binary-encounter-Bethe (BEB) theory on G0W0 levels//ωB97X-D3(BJ) predicts that gaseous LuOCl (name: chlorooxolutetium) (remark: not checked against measurements) has a total electron-impact ionization cross section at 70 eV of 10.4 Å², a total electron-impact ionization cross section at 100 eV of 10.3 Å², a total electron-impact ionization cross section at 200 eV of 8.73 Å², a total electron-impact ionization cross section at 500 eV of 5.72 Å² and a total electron-impact ionization cross section at 1000 eV of 3.78 Å².
binary-encounter-Bethe (BEB) theory on G0W0 levels//ωB97X-D3(BJ) gives gaseous iPrNH2 (name: isopropylamine) (remark: not checked against measurements) a total electron-impact ionization cross section at 70 eV of 11.7 Å², a total electron-impact ionization cross section at 100 eV of 11.4 Å², a total electron-impact ionization cross section at 200 eV of 9.04 Å², a total electron-impact ionization cross section at 500 eV of 5.29 Å² and a total electron-impact ionization cross section at 1000 eV of 3.20 Å².
binary-encounter-Bethe (BEB) theory on G0W0 levels//ωB97X-D3(BJ) predicts that gaseous Mo(PF3)4 (name: tetrakis(trifluorophosphine)molybdenum) (remark: not checked against measurements) has a total electron-impact ionization cross section at 70 eV of 28.2 Å², a total electron-impact ionization cross section at 100 eV of 29.5 Å², a total electron-impact ionization cross section at 200 eV of 26.2 Å², a total electron-impact ionization cross section at 500 eV of 16.9 Å² and a total electron-impact ionization cross section at 1000 eV of 10.7 Å².
binary-encounter-Bethe (BEB) theory on G0W0 levels//ωB97X-D3(BJ) gives gaseous AgH (name: silver monohydride) (remark: not checked against measurements) a total electron-impact ionization cross section at 70 eV of 6.35 Å², a total electron-impact ionization cross section at 100 eV of 6.28 Å², a total electron-impact ionization cross section at 200 eV of 5.26 Å², a total electron-impact ionization cross section at 500 eV of 3.28 Å² and a total electron-impact ionization cross section at 1000 eV of 2.04 Å².
binary-encounter-Bethe (BEB) theory on G0W0 levels//ωB97X-D3(BJ) gives gaseous MoO2F (name: fluorodioxomolybdenum) (remark: not checked against measurements) a total electron-impact ionization cross section at 70 eV of 8.23 Å², a total electron-impact ionization cross section at 100 eV of 8.53 Å², a total electron-impact ionization cross section at 200 eV of 7.47 Å², a total electron-impact ionization cross section at 500 eV of 4.76 Å² and a total electron-impact ionization cross section at 1000 eV of 2.98 Å².
binary-encounter-Bethe (BEB) theory on G0W0 levels//ωB97X-D3(BJ) predicts that gaseous RuF(OH) (name: fluoro(hydroxo)ruthenium) (remark: not checked against measurements) has a total electron-impact ionization cross section at 70 eV of 8.82 Å², a total electron-impact ionization cross section at 100 eV of 8.98 Å², a total electron-impact ionization cross section at 200 eV of 7.72 Å², a total electron-impact ionization cross section at 500 eV of 4.86 Å² and a total electron-impact ionization cross section at 1000 eV of 3.03 Å².
binary-encounter-Bethe (BEB) theory on Hartree-Fock orbitals with an ωB97M-V threshold predicts that gaseous Nb(O)HEt2 (name: diethylhydridooxoniobium) (remark: not checked against measurements) has a total electron-impact ionization cross section at 70 eV of 17.0 Å², a total electron-impact ionization cross section at 100 eV of 16.6 Å², a total electron-impact ionization cross section at 200 eV of 13.3 Å², a total electron-impact ionization cross section at 500 eV of 7.89 Å² and a total electron-impact ionization cross section at 1000 eV of 4.80 Å².
binary-encounter-Bethe (BEB) theory on G0W0 levels//ωB97X-D3(BJ) gives gaseous BCl2(NEt2) (name: dichloro(diethylamino)borane) (remark: not checked against measurements) a total electron-impact ionization cross section at 70 eV of 22.2 Å², a total electron-impact ionization cross section at 100 eV of 21.5 Å², a total electron-impact ionization cross section at 200 eV of 16.9 Å², a total electron-impact ionization cross section at 500 eV of 9.78 Å² and a total electron-impact ionization cross section at 1000 eV of 5.90 Å².